Simulation summary

DFT (LDA) run on Sn3S4Se2 in P-3m1, -1.5% biaxial strain in the (0001) plane finished: mean electron effective mass = 0.32 m_e
DFT-PBEsol run on β-Ga2O3, biaxial ε∥ = +2.4%, (001) plane finished: calculated smallest direct gap = 1.884 eV; vs experiment: unstrained Ga2O3 (β, monoclinic, C2/m): smallest direct gap 4.76 eV